At the HSE12s level, SnAlZnSc (space group Pmmm, No. 47) shows a lowest Γ-point phonon frequency excluding acoustic modes (imaginary reported as negative) of 100.5 cm⁻¹.
At the PET-MAD-S 1.6 (machine-learned potential) level, Ga3InSb2As2 (space group P3m1, No. 156) (+3.6% [1-100] uniaxial strain, lateral dimensions fixed) shows a strain energy per atom of 9.651 meV atom⁻¹ and a longitudinal stress in uniaxial tension (+) or compression (−) of 3.067 GPa.
According to PBEsol, PbGaRh2Y (space group P4/nmm, No. 129) has a formation energy of -0.50 eV per atom.
According to PBEsol, AlFe2Hf (space group Fm-3m, No. 225) (under uniaxial strain of -2% in the [110] direction) has a ρ_calc of 10.08 g/cm^3, an average nearest-neighbor distance ⟨dNN⟩ of 2.547 angstrom, a shortest center-to-vertex distance in the Hf coordination polyhedron of 2.553 angstrom, a distance from hafnium to the furthest atom in its first coordination sphere of 2.587 angstrom and a mean transverse normal strain of 0.563 %.